formula	space group	system	theory	remark	result
(111)-oriented germanium in which every top surface atom carries one H atom	-	etch step (*Ge)GeH2(OH) → *GeH + GeH(OH)(g) (GeH(OH) leaving), 1.25 nm² cell	r2SCAN+rVV10	-	d(Ge–H) of the new bond in the product 1.54 Å
Re adatom on a free-standing 1T-PtS2 monolayer containing a single top-layer S vacancy	-	-	r2SCAN+rVV10	this method missed its lab check; a lower state that displaces an atom of the sheet isn't counted; a site away from the opening is lower	adsorption energy at the most stable site, relative to the isolated atom (positive = bound) 5.16 eV; E_f at the lowest-energy site (μ_Re = bulk Re) 2.80 eV
H loss from adsorbed CH3CH2OH to give CH2CH2OH* and H* on Ru(0001) after preadsorption of 1.9 C5H5 per nm²	-	1.59 nm² cell	RPBE//rev-vdW-DF2	the clean surface's cell may differ in width	coverage-induced shift of the transition-state energy from its clean-surface value, both relative to the gas phase 0.51 eV
a free-standing (001) film of 6 cation layers cut from polar orthorhombic (Pca21) Hf0.5Zr0.5O2	-	polar axis c, Hf and Zr in alternate planes, 1×2 cell, with 2 × (OH⁻ added on the positive face and H⁺ added on the negative face), doped with 1 Be for Hf and 1 O vacancy per 53 Å² cell, dopants in the outermost cation layer at the polarization's positive face	r2SCAN on r2SCAN+rVV10 geometries	not checked against measurements; includes a lasting rearrangement of the host; sensitive to the arrangement of H	dopant-induced shift in the vacuum-level step ΔE_vac (P+ surface minus P− surface) 0.17 eV
bare (010)-oriented β-Ga2O3 surface	-	C atom (in C4H10Ga; bonded to 2 H, C and Ga; C-C 1.53 Å, C-Ga 1.96 Å) of reacted GaEt3 (split into C4H10Ga (on O) and C2H5 (on Ga)), coverage 0.73 per nm²	HSE06 ΔSCF on r2SCAN+rVV10 geometries	its lab check passed, but had no case like this; the surface is metastable, as it has a lower form; other products may be lower	C 1s core ionization energy (relative to the vacuum level of the surface with no adsorbate, calibrated using one experimental peak) 289.62 eV
the reaction Rh(EtCp)(chd)(g) + 14 H2O(g) → Rh(s) + C6H6(g) + 7 CO2(g) + 39/2 H2(g)	-	chd: 1,3-cyclohexadiene	RPBE//rev-vdW-DF2	this method missed its lab check, putting depositions too far uphill	electronic contribution to the reaction energy 5.68 eV; ΔG at 200 °C with each gas at 1 bar -4.37 eV; ΔG at 300 °C with each gas at 1 bar -5.74 eV; ΔG at 400 °C with each gas at 1 bar -7.16 eV
wurtzite aluminium nitride	P6_3mc, No. 186	(Si_Al + O_N) complex, charge 0, Cs symmetry, local vibrational mode: the 2nd highest of 2, mostly of atoms other than the defect's O and Si, in a phonon gap	HSE06 at r2SCAN's lattice	its lab check passed, but had no case like this	ν_harm 593 cm-1
HfO2 (hafnium(IV) oxide)	Pca2_1, No. 29	(V_O + Al_Hf) complex, charge +2, spin 1/2, on the O site with 4 Hf at a mean 2.18 Å, about C1 symmetry, nucleus: Hf with 6 O at 2.00 to 2.20 Å, 3.24 Å from the atom with the most spin	r2SCAN on HSE06 geometries	the electron may be partly the host's own; the isotropic part lacks core polarization	Hf-177 isotropic HFCC -3.95 MHz; dipolar ¹⁷⁷Hf hyperfine coupling constant T (A∥ = a_iso + 2T) -0.19 MHz
the reaction CH3C(O)2CHC(CH3)O* → CH3C(O)2CHC(CH2)O* + H* on Ir(100)	-	-	harmonic transition-state theory on RPBE//rev-vdW-DF2	-	log10 k_f(200 °C) in s⁻¹ 9.6; log10 k_f(300 °C) in s⁻¹ 10.2; log10 k_f(400 °C) in s⁻¹ 10.6; 300 °C reverse rate constant per site at unit coverages, log10(k/s⁻¹) 4.0
reconstructed amorphous SiO2 with OH, plus 4.1 HF per nm²	-	recoil ejection of SiF2(OH) from the surface, kick along the outward normal to the group SiF2(OH) as a whole, which has 1 Si-O bond to the surface and whose Si lies 2.76 Å below the highest atom, 1.45 nm² cell at 0 K	PBEsol on r2SCAN geometries	not checked against measurements; a learned potential made the glass	neutral SiF2(OH) removal energy at frozen geometry 7.29 eV
Si-terminated TaSi2(10-12) with one Si atom in the surface plane replaced by Rh	-	Rh relaxes off the site	rev-vdW-DF2	this method missed its lab check on pure metals	E_f(Rh_Si) with respect to solid Rh and Si 1.16 eV; segregation energy E_seg with respect to the same type of site at a depth of 4.2 Å (negative if this site is favoured) 0.02 eV
layered hexagonal (held flat) GaN with Zn on 12.5% of the cation sites and Ge on 12.5% of the cation sites	-	stress-free, one quasi-random Ga36Zn6Ge6N48 cell	r2SCAN+rVV10	not checked against measurements	lattice parameter a 3.305 Å; lattice constant c 4.699 Å
atomic Si adsorbed on Co/Si-terminated CoSi2(110)	-	-	rev-vdW-DF2	-	shortest bond from adsorbate Si to surface Si 2.33 Å; shortest Si-Co distance (adsorbate Si, surface Co) 2.51 Å
a free-standing (001) film of 6 cation layers cut from monoclinic (P21/c) HfO2	-	2×1 cell, bare, doped with 1 Y for Hf and 1 interstitial H per 53 Å² cell, dopants in the middle layers	LDA on r2SCAN+rVV10 geometries	not checked against measurements	Y incorporation energy (sources: bixbyite Y2O3 and H2O, sink: monoclinic HfO2) -0.107 eV per Y; magnitude of the change in the vacuum-level step ΔE_vac due to doping 0.24 eV
Ga substituting for Al near the interface of Al2O3 on GaN(0001)	-	4.8 Å into the amorphous Al2O3 from interface 1, the Ga face, (0001), of GaN against Al2O3, at a site bonded to 4 O	hybrid DFT (HSE06)	one site in one model; one charge is only metastable; the glass itself may hold the carrier; this method missed its lab check	(0/-1) charge transition level above the VBM of GaN 3.90 eV; trap level (0/-1) below E_C of GaN -0.69 eV; E_t − E_v (0/-1), a-Al2O3 4.83 eV; trap level (0/-1) below E_C of a-Al2O3 0.61 eV; (0/-2) charge transition level above the VBM of GaN 3.43 eV; trap level (0/-2) below E_C of GaN -0.22 eV
α-aluminum(III) oxide	R-3c, No. 167	(Hf_Al + C_Al) complex, charge +1, spin 1/2, about C3 symmetry, nucleus: Hf with 6 O at 1.99 to 2.08 Å, part of the defect, 3.09 Å from the atom with the most spin	hybrid DFT (HSE06)	this charge is never the stable one	net unpaired spin inside the atomic Voronoi polyhedron 0.004 electrons; N_d↑ − N_d↓ in the atom's PAW sphere 0.001 electrons
regular Si-O bond near the interface of SiO2 on the polar faces of 4H-SiC (model 3)	-	0.2 Å into the amorphous SiO2 from interface 1, the Si face, (0001), of 4H-SiC against SiO2, total charge 0, reaction: Si-O + NH3 → Si-NH2 + H-O	r2SCAN+rVV10	one path at one site in one model; the bonds that change differ from those named; not checked against measurements	forward reaction barrier 2.05 eV; activation energy of the reverse reaction 1.04 eV; reaction energy 1.01 eV
amorphous In-Ga mixed oxide with a molar In-to-Ga ratio of 1:1	-	O atom (bonded to 1 In and 2 Ga; 2.49 Å from the defect) at an O vacancy holding two H (charge 0; as two H on metals; the missing O was bonded to 3 Ga; nearest metals Ga at 1.6 Å, Ga at 2.1 Å, Ga at 2.4 Å, In at 3.3 Å and Ga at 3.4 Å)	LAK on r2SCAN geometries	such values missed their lab check; a learned potential made the glass; includes a lasting rearrangement of the glass	C_Q (e²qQ/h) of ¹⁷O 5.47 MHz
HfO2 on Si(001)	-	Si atom (bonded to 1 O at 1.74 Å and 2 Si at 2.42 to 2.43 Å; 0.0 Å from the defect's centre; 0.1 Å into the Si from the interface) at a Si dangling bond (backed by two Si and one O) (charge -1; 0.1 Å into the Si from the interface) in a stack	HSE06 ΔSCF	atoms' shifts narrowly missed their lab check; one small model of the interface; the frozen core made Si's shifts 12% too large in test molecules	Si 2p BE shift (zero at the mean line inside defect-free Si) -0.30 eV
cross-layer Se_SV_S complex in suspended monolayer 2H-MoS2	-	-	hybrid DFT (HSE06)	not checked against measurements	charge-neutral formation energy, solid Se and α-S references 3.31 eV
amorphous In-Ga mixed oxide with a molar In-to-Ga ratio of 1:5	-	O atom (bonded to 3 Ga; 3.49 Å from the defect) at an O vacancy with one H 4.1 Å away (charge +1; as H on metal; the missing O was bonded to 3 Ga; the metals nearest to the vacant site are Ga at 2.2 Å, Ga at 2.6 Å, Ga at 2.9 Å, Ga at 3.1 Å and Ga at 3.1 Å)	DFT (r2SCAN)	not checked against measurements; a learned potential made the glass; without the cell's charged background, about 0.2 eV higher per unit of positive charge; with the core hole its sign may differ	initial-state O 1s core-level binding energy shift relative to the O average in the defect-free film 0.57 eV; initial-state O 1s core-level binding energy shift relative to the same atom in the defect-free structure -0.06 eV
amorphous Ga-Zn oxide (Ga:Zn = 2:1)	-	H atom (neighbours Zn at 1.63 Å (which has 3 O), Ga at 1.79 Å (4 O); nearest O at 2.42 and 2.50 Å) at interstitial H (charge -1; as H on metal; nearest metals Zn at 1.6 Å, Ga at 1.8 Å, Ga at 2.9 Å, Zn at 3.1 Å and Zn at 3.2 Å)	LAK on r2SCAN geometries	such values missed their lab check, which had only other elements; a learned potential made the glass; usually not the lowest form at this charge	C_Q (e²qQ/h) of ²H 0.052 MHz; electric field gradient asymmetry parameter 0.64
FE PbZr0.5Ti0.5O3 (tetragonal, P4mm, (001) orientation) between the Rh-terminated faces of two RhAl(001) electrodes shorted together	-	17 cation planes thick, ending in (Zr,Ti)O2, ordered alloy, CsCl-type RhAl strained to fit the film, abrupt single-domain model	HSE06 band edges on the r2SCAN+rVV10 line-up	this method missed its lab check; the electrode is strained by up to 5.2%; carriers spilled into the film in r2SCAN+rVV10, so barriers and fields reflect a pinned band edge, not the interface	Schottky barrier for electrons Φ_Bn (P away from the contact) 1.63 eV; electron Schottky barrier height with polarization pointing toward the interface 0.16 eV; φ_Bp at the interface where P points from the electrode into the film 1.93 eV; hole injection barrier at the electrode to which the polarization points 3.40 eV
bare Cu(100)	-	intact adsorbed SiMe3Cl, coverage 0.99 per nm²	r2SCAN on r2SCAN+rVV10 geometries	-	work function after adsorption 3.56 eV
inward diffusion of B at the N-terminated ε-TaN(10-11) surface	-	1.2 B atoms/nm², from its most stable site on the surface to that up to 2.15 Å deep	rev-vdW-DF2	not checked against measurements; a lower route may have been missed; the saddle leads to a state with a displaced host atom; not the effective barrier, as the route passes a lower minimum that would trap the atom	transition-state energy relative to the initial state, excluding zero-point energy 2.57 eV
amorphous SnO2	-	one N2 molecule, at one cell's bottleneck, in a ring of 5 Sn and 5 O atoms, centred 1.75 Å from the nearest atom of the undisturbed glass, closest contact N to O 2.25 Å	rev-vdW-DF2 on r2SCAN+rVV10 geometries	not checked against measurements; a learned potential made the glass; bonds of the glass change; for the intact gas, which may also react with the glass	activation energy of permeability (peak of the lowest-barrier path across the glass, gas-phase reference) 4.94 eV; diffusion barrier (highest point on the lowest-barrier path through the glass, relative to the lowest-energy site) 2.96 eV
SiH2Cl2 adsorbed on the clean anatase TiO2(001) surface	-	coverage 0.78 per nm², reacted: split into SiH2Cl (on O and Ti) and Cl (on Ti), 1 Si-Cl bond opened	r2SCAN+rVV10	not checked against measurements; the real surface's reconstruction is left out; the surface is metastable, as it has a lower form; other products may be lower	reactive adsorption energy relative to the gas-phase molecule (negative = exothermic) -2.68 eV
gas-phase ion-pair formation e⁻ + PMe2(tBu) → PMe(tBu)⁺ + CH3⁻ + e⁻	-	-	CCSD(T)//ωB97X-D3(BJ)	not checked against measurements	0 K thermochemical limit for the reaction 10.43 eV
an O vacancy with added NH near the interface of amorphous SiO2 on amorphous InGaZnO4	-	0.3 Å into the amorphous SiO2 from interface 1	TASK	one site in one model; shallow levels aren't counted; the passivant doesn't stay bonded at the defect; includes a wider rearrangement of the stack; a more oxidized form may be more stable	stable charge state q at E_F = E_V (amorphous InGaZnO4) 6 e; stable defect charge for the Fermi level at the bottom of the conduction band of amorphous InGaZnO4 0.00 e
amorphous In-Zn oxide (In:Zn = 2:1)	-	mean spectrum of 8 random O atoms, defect-free, quenched sample 2, 1 eV broadening, energy scale calibrated to ZnO's measured peak	r2SCAN with a full core hole	not checked against measurements; a learned potential made the glass	O K-edge σ_abs at peak 1 of 2 0.96 Mb; O K-edge XANES peak height (absolute cross section, 2nd of 2 peaks) 0.66 Mb
bond-breaking attack by aqueous OH⁻, with N(CH3)4⁺ present, on the Si–C bond of the low-k SiOCH model cluster Si(OH)2F–CH3	-	3 further explicit waters, etchant at 1 mol/L, its parts already together, associative path	ωB97M-V/SMD//B3LYP-D4	this method missed its lab check; the change with temperature is unreliable; B3LYP-D4 and ωB97M-V disagree, so the saddle may be misplaced	Gibbs energy of activation at 80 °C taken as the largest increase from the reactants or any preceding minimum 130.5 kJ/mol; lg(k/s⁻¹) per bond from Eyring theory at 80 °C and c(preassociated etchant) = 1 mol/L -6.4
amorphous In-Zn oxide (In:Zn = 1:1)	-	O atom (bonded to 4 In; 3.36 Å from the defect) at an O vacancy holding two H (charge +2; as one H on metal and a hydroxyl; the missing O was bonded to 2 In and 2 Zn; nearest metals Zn at 1.9 Å, In at 2.1 Å, Zn at 2.6 Å, In at 3.0 Å and In at 3.6 Å)	HSE06 on r2SCAN geometries	such values missed their lab check; a learned potential made the glass	C_Q (e²qQ/h) of ¹⁷O -2.57 MHz